According to r2SCAN meta-GGA, La3Pt3As2P in P-3m1 has a bulk modulus of 114 GPa.
According to r2SCAN meta-GGA, intermetallic LuPb2 in I4/mmm (NM calculation) has a crystal density of 11.68 g/cm³, a cohesive energy per atom of 3.51 eV atom⁻¹ and a density of states at the Fermi level of 0.86 per eV per atom.
According to HSE06 hybrid DFT, Cs2CuHgCl6 (cesium copper mercury chloride) in P42/mnm has a computed E_g (direct) of 2.35 eV.
According to r2SCAN+rVV10, K3VS4 in Cmc21 has a crystal density of 2.26 g/cm³, an energy above the convex hull of competing phases of 36 meV atom⁻¹ and a cohesive energy per atom of 3.86 eV atom⁻¹.